We ran transition-state theory on rev-vdW-DF2//r2SCAN+rVV10 (no better than guessing on published processes) on the initial uptake of tetrakis(dimethylamido)hafnium with no inhibitor on clean Ru(10-10) compared with amorphous HfO2 with an OH density of 6.7 nm⁻² (precursor at 10 Pa) (remark: this method missed its lab check on sticking probabilities; first steps on ideal surfaces, not a film's selectivity; one patch of a glass that a learned potential made; this approach missed its lab check on selectivity; uptake on Ru(10-10) may be too high) and found that its log10 of the uptake rate on Ru(10-10) over that on HfO2 (150 °C) is 0.0, its log10 of the uptake rate on Ru(10-10) over that on HfO2 (250 °C) is 0.0 and its log10 of the uptake rate on Ru(10-10) over that on HfO2 (350 °C) is 0.2.